First-principles data

compound, symmetry, case, functional, remark, result
SrWO4, C2/c, "point defect Rh(W), substituted fraction x = 1/4", r²SCAN, doubtful, substitution energy 9.24 eV
BaSrAgSbO6, I-4, -, PBEsol, doubtful: the cell and its end members may not have kept one structure, energy of mixing from Ba2AgSbO6 and Sr2AgSbO6 in the I4/m structure 3.450 meV/atom